Calculated properties

Crystal, Space group, Functional, Result
RhAsS, Pca21, r²SCAN, vibrational free energy at 50 K 46 meV per atom; vibrational free energy at 100 K 45 meV per atom; vibrational free energy at 200 K 34 meV per atom; vibrational free energy at 298 K 14 meV per atom; vibrational free energy at 600 K -88 meV per atom; vibrational free energy at 1000 K -281 meV per atom
LiCaUF8, I-4, r²SCAN+U and HSE06, highest polar longitudinal optical phonon frequency 560 cm⁻¹
Ca8N4Se, F-43m, r²SCAN, one-dimensional rms displacement of Ca atoms at 298 K 0.112 Å; one-dimensional rms displacement of N atoms at 298 K 0.110 Å; one-dimensional rms displacement of Se atoms at 298 K 0.135 Å
Ba2BiSb2, Immm, PBEsol with spin–orbit coupling, "TCR at room temperature 0.34 % per K; electrical resistivity at 77 K 24 uOhm cm; ρ_wire (8 nm, 300 K, best of three axes) 53 uOhm cm; current-weighted carrier mean free path ℓ (300 K) 3.3 nm; Drude momentum relaxation time at room temperature 4.3 fs; carrier thermal conductivity at room temperature according to the Wiedemann–Franz law 7.1 W m⁻¹ K⁻¹"